First-principles data

Calculations on Mo-site Ta in the (112)[1-10] symmetric tilt GB of MoSi2 (C11b) (1.22 solute atoms per nm²) with r²SCAN (remark: not checked against measurements) yield a lowest segregation energy relative to the same kind of site in bulk MoSi2 (negative if bound) of -0.75 eV.